Simulation summary

OH-terminated amorphous HfO2 (6.7 OH nm⁻²), reaction O-H* + GaCl3 → O-GaCl2* + HCl, 10 Pa gas pressure, 1.19 nm² cell; transition-state theory on HSE06-D3(BJ)//r2SCAN+rVV10 (remark: r2SCAN+rVV10 missed its lab check on sticking probabilities; a by-product's leaving isn't counted; a lower path may exist; an upper limit; includes a surface proton's move; one patch of a glass that a learned potential made; the adsorbed product is no minimum; the products lie above the transition state; the saddle covers only an earlier part of the step; with estimated vibrations); log10 of the net rate per site in s⁻¹ at 150 °C, ignoring competing reactions -2.1; log10 of the net rate per site in s⁻¹ at 250 °C, ignoring competing reactions 0.7; log10 of the net rate per site in s⁻¹ at 350 °C, ignoring competing reactions 2.5; log10 of the net rate per site in s⁻¹ at 450 °C, ignoring competing reactions 3.7